{"formula": "LaPt2Si2", "sg": "P4/nmm, no. 129", "xc": "r²SCAN", "unscreened Drude plasma frequency ħω_p [eV]": 4.60, "unscreened plasma energy (minimum over polarisation directions) [eV]": 2.46, "lowest volume plasmon energy Ep [eV]": 16.37, "localised surface plasmon Q factor (−ε1/ε2) for 633 nm light": 0.04, "fraction of incident sunlight absorbed by an opaque specimen [%]": 44, "T_vis of a 10 nm film [%]": 38}
{"formula": "Cs2PdI3Br", "sg": "Amm2", "xc": "r2SCAN+rVV10", "minimum Pd–Br interatomic distance [Å]": 2.50, "minimum Pd–I interatomic distance [Å]": 2.61, "minimum Cs–Br interatomic distance [Å]": 3.63}